With r2SCAN, we obtain for an O atom (bonded to 1 In, 1 Ga and 2 Zn; 3.79 Å from the defect) at an O vacancy holding two H (charge 0; as two H on metals; the missing O was bonded to 2 In and 2 Zn; nearest metals Zn at 1.8 Å, Zn at 2.0 Å, In at 2.2 Å, Ga at 3.4 Å and Ga at 3.5 Å) in a-InGaZnO4 obtained at a quenching rate of 270 K ps⁻¹ (remark: such values missed their lab check; a learned potential made the glass; includes a lasting rearrangement of the glass) a ¹⁷O NMR quadrupolar coupling parameter C_Q of 1.02 MHz and an EFG tensor asymmetry of 0.47.